Simulation summary

cubic lanthanum(III) oxide in Ia3̄, substitutional nitrogen impurity at the oxygen site by DFT-HSE06 (remark: not checked against measurements) → free-to-bound emission linewidth at 300 K (electron capture in charge state 0) 0.59 eV